Calculated properties

## a-Co0.76Nb0.09B0.15
r2SCAN meta-GGA results
remark: a learned potential made the glass
material density: 8.536 g cm⁻³
average coordination number: 12.3
mean bond length ⟨d⟩: 2.479 Å
energy of formation: 0.0201 eV atom⁻¹

## non-crystalline Zn0.51W0.2Si0.19Sn0.1O1.69
r2SCAN meta-GGA results
remark: a learned potential made the glass
static dielectric constant ε0: 10.7

## amorphous Si55K30B15 oxide
r2SCAN meta-GGA results
remark: a learned potential made the glass
static dielectric constant ε0: 5.99

## amorphous Si oxynitride with 26% N
r2SCAN+rVV10 results
remark: a learned potential made the glass
material density: 2.437 g cm⁻³
elastic modulus: 108 GPa
mean number of nearest neighbours around a cation: 3.97
mean bond length ⟨d⟩: 1.662 Å
energy of formation: -2.38 eV atom⁻¹

## non-crystalline Ge–Te–Se (30 at.% Ge, 50 at.% Te and 20 at.% Se)
r2SCAN meta-GGA results
remark: a learned potential made the glass
static dielectric constant ε0: 22.6

## non-crystalline Hf0.78Nb0.17Al0.05O2.06
r2SCAN+rVV10 results
remark: a learned potential made the glass
material density: 8.431 g cm⁻³
elastic modulus: 136 GPa
mean number of nearest neighbours around a cation: 6.35
mean bond length ⟨d⟩: 2.082 Å
energy of formation: -3.54 eV atom⁻¹

## non-crystalline P0.09Te0.25Se0.66
r2SCAN with HSE06's shift results
remark: a learned potential made the glass; this method failed a lab check: Tauc gap, between like materials
computed Tauc optical gap: 1.05 eV

## non-crystalline B-H-C (32 at.% H and 31 at.% C, balance B, ρ = 2.208 g/cm³)
r2SCAN+rVV10 results
remark: a learned potential made the glass
elastic modulus: 253 GPa
average coordination number: 4.50
mean bond length ⟨d⟩: 1.640 Å
energy of formation: 0.238 eV atom⁻¹
scalar pressure: 16 GPa

## non-crystalline Ge–Te–Se (20 at.% Ge, 60 at.% Te and 20 at.% Se)
r2SCAN with HSE06's shift results
remark: a learned potential made the glass; this method failed a lab check: Tauc gap, between like materials
computed Tauc optical gap: 0.811 eV

## non-crystalline Ta0.73Bi0.27O2.23
r2SCAN with HSE06's shift results
remark: a learned potential made the glass
computed Tauc optical gap: 4.23 eV
refractive index at 633 nm: 2.235

## non-crystalline Si0.5La0.4Ge0.1O1.8
r2SCAN+rVV10 results
remark: a learned potential made the glass
material density: 4.295 g cm⁻³
elastic modulus: 69.7 GPa
mean number of nearest neighbours around a cation: 5.27
mean bond length ⟨d⟩: 2.118 Å
energy of formation: -3.18 eV atom⁻¹

## non-crystalline Al0.63Sr0.31Si0.06O1.38
r2SCAN+rVV10 results
remark: a learned potential made the glass
material density: 3.473 g cm⁻³
elastic modulus: 90.0 GPa
mean number of nearest neighbours around a cation: 4.98
mean bond length ⟨d⟩: 2.126 Å
energy of formation: -3.25 eV atom⁻¹